* displacement of one H2O from [Ni(H2O)6]²⁺(aq) by C2H2N3⁻(aq) to form [Ni(C2H2N3)(H2O)5]⁺(aq), ligand, in any protonation state: 1,2,3-triazole: PBE0-D3(BJ)/SMD//B3LYP-D4 with 12 explicit outer waters (remark: the same calculation in ωB97M-V/SMD missed its lab check; the method's mean absolute error on like measurements is 2.2 log units) lg K for complex formation at 25 °C 6.9
* complex formation equilibrium C3H4N2 + [Zn(C3H4N2)(H2O)5]²⁺ ⇌ [Zn(C3H4N2)2(H2O)4]²⁺ + H2O in aqueous medium, ligand, in any protonation state: imidazole: ωB97M-V/SMD//B3LYP-D4 with no outer waters (remark: this method missed its lab check; the method's mean absolute error on like measurements is 8.1 log units) lg K for complex formation at 25 °C 3.0, standard Gibbs free energy of reaction at 25 °C -17.0 kJ mol⁻¹
* conversion of [Zn(H2O)6]²⁺ to the neutral complex [Zn(SO3)(H2O)5] in aqueous solution by uptake of SO3²⁻ and loss of H2O, ligand, in any protonation state: sulfite: PBE0-D3(BJ)/SMD//B3LYP-D4 with no outer waters (remark: the same calculation in ωB97M-V/SMD missed its lab check; the method's mean absolute error on like measurements is 8.8 log units) lg K for complex formation at 25 °C 16.1
* the aqueous equilibrium [Cu(C2H3O2)(H2O)5]⁺ + C2H3O2⁻ ⇌ [Cu(C2H3O2)2(H2O)3] + 2 H2O, ligand, in any protonation state: acetate: r2SCAN-D4/SMD//B3LYP-D4 with no outer waters (remark: the same calculation in ωB97M-V/SMD missed its lab check; the method's mean absolute error on like measurements is 8.8 log units) lg K for complex formation at 25 °C 9.1
* the aqueous equilibrium [Co(NH2OH)(H2O)5]²⁺ + NH2OH ⇌ [Co(NH2OH)2(H2O)4]²⁺ + H2O, ligand, in any protonation state: hydroxylamine: PBE0-D3(BJ)/SMD//B3LYP-D4 with no outer waters (remark: the same calculation in ωB97M-V/SMD missed its lab check; the method's mean absolute error on like measurements is 8.8 log units) lg K for complex formation at 25 °C 4.2
* the aqueous equilibrium [Cu(H2O)6]²⁺ + C5H7O2⁻ ⇌ [Cu(C5H7O2)(H2O)4]⁺ + 2 H2O, ligand, in any protonation state: acetylacetonate: r2SCAN-D4/SMD//B3LYP-D4 with 12 explicit outer waters (remark: the same calculation in ωB97M-V/SMD missed its lab check; the method's mean absolute error on like measurements is 1.9 log units) lg K for complex formation at 25 °C 13.4
* the aqueous equilibrium [Ce(H2O)9]⁴⁺ + NH3 ⇌ [Ce(NH3)(H2O)8]⁴⁺ + H2O: PBE0-D3(BJ)/SMD//B3LYP-D4 with no outer waters (remark: the same calculation in ωB97M-V/SMD missed its lab check; the method's mean absolute error on like measurements is 8.8 log units) lg K for complex formation at 25 °C 3.7
* the aqueous equilibrium [Fe(H2O)6]³⁺ + C2H6O2 ⇌ [Fe(C2H6O2)(H2O)4]³⁺ + 2 H2O, ligand, in any protonation state: ethylene glycol: LC-ωPBE-D3(BJ)/SMD//B3LYP-D4 with no outer waters (remark: the same calculation in ωB97M-V/SMD missed its lab check; the method's mean absolute error on like measurements is 8.8 log units) lg K for complex formation at 25 °C 1.4
* formation of the neutral aqueous complex [IrCl3(H2O)3] from [IrCl2(H2O)4]⁺ and Cl⁻ with release of H2O: r2SCAN-D4/SMD//B3LYP-D4 with no outer waters (remark: the same calculation in ωB97M-V/SMD missed its lab check; the method's mean absolute error on like measurements is 8.8 log units) lg K for complex formation at 25 °C 13.2
* complex formation equilibrium NH3 + [Pb(NH3)4(H2O)]²⁺ ⇌ [Pb(NH3)5]²⁺ + H2O in aqueous medium: PBE0-D3(BJ)/SMD//B3LYP-D4 with 12 explicit outer waters (remark: the same calculation in ωB97M-V/SMD missed its lab check; the method's mean absolute error on like measurements is 2.2 log units) lg K for complex formation at 25 °C 1.1
* the aqueous equilibrium [Pd(H2O)4]²⁺ + C2O4²⁻ ⇌ [Pd(C2O4)(H2O)2] + 2 H2O, ligand, in any protonation state: oxalate: LC-ωPBE-D3(BJ)/SMD//B3LYP-D4 with no outer waters (remark: the same calculation in ωB97M-V/SMD missed its lab check; the method's mean absolute error on like measurements is 8.8 log units) lg K for complex formation at 25 °C 24.9
* reaction [Hg(H2O)6]²⁺ + C5H7O2⁻ ⇌ [Hg(C5H7O2)(H2O)]⁺ + 5 H2O in aqueous solution, ligand, in any protonation state: acetylacetonate: ωB97M-V/C-PCM//B3LYP-D4 with no outer waters (remark: the same calculation in ωB97M-V/SMD missed its lab check) lg K for complex formation at 25 °C 20.0